First-principles data

* (101)-oriented dinickel silicide surface [Pnma], outer planes as cut: Ni/Ni/Ni/Si at depths of 0.0/0.1/0.4/0.7 Å, axes: 5.0 × 3.7 × 7.0 Å: optB88-vdW//rev-vdW-DF2 (remark: not checked against measurements) workfunction 4.74 eV [expt.: Ni2Si (Pnma): work function 4.9 eV]
* NiAl [Pm-3m], (3 -1 1) surface, unreconstructed, vicinal to Al-ended (100), third lowest-energy edge termination in PBEsol at midway chemical potentials, whose least coordinated atom is Al with 4 neighbours, with 1 more Al atom per period than the crystal and its terraces would have: r2SCAN+rVV10 on rescaled PBEsol geometries (remark: not checked against measurements; run without spin, though a magnetic state lies lower) workfunction 4.49 eV
* (375)-oriented titanium mononitride surface [Fm3̄m], unreconstructed, vicinal to N-ended (111), second lowest-energy edge termination in PBEsol at midway chemical potentials, whose least coordinated atom is N with 2 neighbours, stoichiometric: r2SCAN+rVV10 on rescaled PBEsol geometries (remark: not checked against measurements) workfunction 6.44 eV [expt.: TiN (Fm-3m): work function 3.74 eV]
* (375)-oriented cobalt disilicide surface, fluorite-type, no reconstruction, stepped surface with (111) terraces ending in a full Si-Co-Si layer, edge termination ranked most stable by PBEsol at the midpoint of the chemical potential range, minimum coordination number 5 (on Si), 1 extra Si atom per period with respect to the crystal and its terraces: RPBE on rescaled PBEsol geometries (remark: not checked against measurements) workfunction 4.83 eV
* ruthenium aluminide [Pm3̄m], (5 4 1̄) surface plane, unreconstructed (110) vicinal: r2SCAN+rVV10 on rescaled PBEsol geometries (remark: not checked against measurements; run without spin, though a magnetic state lies lower) workfunction 4.77 eV
* (111)-oriented Rh₂Si surface [Pnma], outer planes as cut: Rh/Rh/Si/Si at depths of 0.0/0.2/0.8/1.0 Å, axes: 5.5 × 3.9 × 7.4 Å: RPBE//rev-vdW-DF2 (remark: not checked against measurements) workfunction 4.23 eV
* molybdenum (110) surface with a quarter of its top-layer atoms replaced by palladium: RPBE (remark: the added element's arrangement is assumed) workfunction 4.40 eV
* Ru(0001) under 1.5% of biaxial compression: RPBE workfunction 4.91 eV
* ZrAl3 [I4/mmm], (112) surface, outer planes as cut: Al2/Zr/Al/Al2 at depths of 0.0/0.6/0.7/1.3 Å, axes: 4.0 × 4.0 × 17.3 Å: RPBE//rev-vdW-DF2 (remark: not checked against measurements) workfunction 4.06 eV [expt.: ZrAl3 (phase not stated): work function 3.31 eV (1400 K, approximate)]
* Cu [Fm-3m], (335) surface, unreconstructed, vicinal to (111): r2SCAN+rVV10 on rescaled PBEsol geometries (remark: not checked against measurements) workfunction 4.68 eV [expt.: Cu (Fm-3m): work function 4.46 eV (mean of literature values, contact potential)]
* (775)-oriented metallic rhodium surface [Fm3̄m], unreconstructed (111) vicinal: LDA on rescaled PBEsol geometries (remark: not checked against measurements) workfunction 5.36 eV [expt.: Rh (fcc, Fm-3m): work function 4.8 eV (photoelectric)]
* (110)-oriented rhodium silicide surface [Pnma], outer planes as cut: Rh2/Si/Si/Rh2 at depths of 0.0/0.5/0.9/1.4 Å, axes: 5.6 × 3.1 × 6.4 Å: optB88-vdW//rev-vdW-DF2 (remark: not checked against measurements) workfunction 4.75 eV
* (111)-oriented hafnium monosilicide surface [Pnma], outer planes as cut: Hf/Si/Hf/Hf at depths of 0.0/0.1/0.4/0.7 Å, axes: 6.9 × 3.8 × 5.2 Å: rev-vdW-DF2 (remark: not checked against measurements) workfunction 4.16 eV
* CuAl [C2/m], (111) surface, outer planes as cut: AlCu/Cu/Al2/Cu2 at depths of 0.0/0.3/1.1/1.4 Å, axes: 12.1 × 4.1 × 6.9 Å: RPBE//rev-vdW-DF2 (remark: not checked against measurements) workfunction 4.34 eV
* iridium (111) surface with a quarter of its top-layer atoms replaced by gallium: r2SCAN+rVV10 (remark: the added element's arrangement is assumed) workfunction 5.32 eV
* (102)-oriented nickel monosilicide surface [Pnma], outer planes as cut: Ni/Si/Ni/Si2 at depths of 0.0/0.5/0.6/0.9 Å, axes: 5.2 × 3.4 × 5.6 Å: optB88-vdW//rev-vdW-DF2 (remark: not checked against measurements) workfunction 4.83 eV [expt.: NiSi (Pnma): work function 4.82 eV]